Computed values

r2SCAN+U run on AgFe2OF5 (space group Pmma) finished: rigidity modulus = 38 GPa, E-modulus = 98 GPa